According to r2SCAN, a dilute Ru solute in tetragonal WSi2 (space group I4/mmm) (remark: it replaces W) has a heat of solution at saturation of 1.18 eV and a change of volume of -1.7 Å³ per solute atom.